DFT results

compound	symmetry	theory	result	measured
Ca3SSe2	No. 187	PET-OMat-S+D3(BJ) (machine-learned potential)	stiffness matrix element C44 33.39 GPa	-
HfZrN2	P4/mmm	PET-OMAD-S (machine-learned potential)	stiffness matrix element C44 106.2 GPa; Poisson's ratio (Voigt–Reuss–Hill average) 0.260; polycrystalline P-wave velocity 6.483 km/s; S-wave velocity of the polycrystalline material 3.691 km/s; Debye temperature from elastic constants 540.0 K	-
PtIrAgCu	P3m1	MACE-MPA-0 (machine-learned potential)	stiffness matrix element C44 40.65 GPa; Poisson's ratio (Voigt–Reuss–Hill average) 0.346; polycrystalline P-wave velocity 4.041 km/s; S-wave velocity of the polycrystalline material 1.960 km/s; Debye temperature from elastic constants 265.6 K	-
fcc Cu	-	PBEsol	stiffness matrix element C44 92.08 GPa; Poisson's ratio (Voigt–Reuss–Hill average) 0.341; polycrystalline P-wave velocity 5.121 km/s; S-wave velocity of the polycrystalline material 2.514 km/s; Debye temperature from elastic constants 374.1 K	C44 75.4 GPa (fcc), Poisson's ratio 0.35 (fcc), longitudinal speed of sound 4760 m/s (298 K, annealed), transverse speed of sound 2270 m/s (298 K, rolled), Debye temperature 343 K (low-temperature value)